When a (001) film of SrMgZn (about 8 Å thick (on the ordered crystal's own axes), with Ca for the outermost Sr) is calculated with LDA+U, the density of states within about 0.2 eV of the Fermi level is 0.711 states/eV per atom. When a (11-20)-oriented GaTiZn surface (P-6m2) (8.4 Å thick) is calculated with r²SCAN, the density of states within about 0.2 eV of the Fermi level is 0.617 states/eV per atom. We ran HISS on a (10-11)-oriented Ni surface (R-3m) (10.5 Å thick) (remark: doubtful: the cells may be in different spin or electronic states, so their differences needn't come from the stated change) and found that its density of states within about 0.2 eV of the Fermi level is 0.201 states/eV per atom, its spin polarisation near the Fermi level is -2.39 % and its largest spin moment on one atom is 1.056 μB. We ran r2SCAN+SOC on a (110)-oriented CuGaIrPd surface (F-43m) (10.6 Å thick) and found that its density of states within about 0.2 eV of the Fermi level is 0.520 states/eV per atom.